First-principles data

PdNiGeSi (#31), (010) facet, 16.6-Å-thick slab by PET-OMat-S (machine-learned potential) -> γ_surf 1.18 J/m^2
AlIn5P2As3Sb (P1), neutral P vacancy (next to 4 In), 36-atom cell by r2SCAN -> mean outward NN displacement Δr around the defect -0.254 Å, maximum host-atom displacement 0.677 Å
rutile tin dioxide (#136), (100) facet, 11.9-Å-thick slab by LDA (VWN) (remark: doubtful: it includes the strain energy of another functional's geometry) -> γ_surf 1.53 J/m^2
BaI₂ (barium iodide) (#157), neutral point defect Baᵢ, in the barium-rich limit, using a cell of 27 atoms by MACE-MPA-0 (machine-learned potential) (remark: doubtful) -> energy of formation 0.29 eV
LiI (Fm-3m), (110) surface, 8.5 Å film by PBE -> average nearest-neighbor distance ⟨dNN⟩ 2.753 Å, film thickness t from the outermost nuclear positions 6.784 Å, minimum nearest-neighbour distance 2.725 Å
NbNiAl2 (I-4m2), Sn substituting for Al (site 1 of 2), 1 in 18 by PBE -> lattice parameter a 3.815 Å, lattice constant c 8.273 Å, average distance from the dopant site to its 12 nearest neighbors 2.840 Å, ΔV/V (per-atom volumes) 1.506 %
CSi₃ (#156), (112̄0) facet, 6.7-Å-thick slab by Tersoff (force field) -> γ_surf 0.91 J/m^2
WSSe (#164), two-dimensional structure, 1L nanosheet by PBE (remark: doubtful: it includes the strain energy of another functional's geometry) -> ΔHf -0.69 eV/atom